DFT results

α-cristobalite SiO₂(101) slab bearing 4.9 single silanols (≡Si-OH) per square nanometer of surface, band of the Si-O stretch of OH bonded to Hf and Si (mixed with the torsion of OH bonded to Si; 2 modes per cell) at the reacting site before the step Hf-O-H* + Ti(OMe)4 → Hf-O-Ti(OMe)3* + MeOH (earlier: HfCl4 binds at O-H and loses Cl as HCl, then H2O replaces the grafted group's Cl with OH, releasing HCl (three times)), cell area 1.6 nm²; GGA-PBEsol (remark: not checked against measurements); integrated IR absorption intensity per cell, polarised along the surface normal 43 km/mol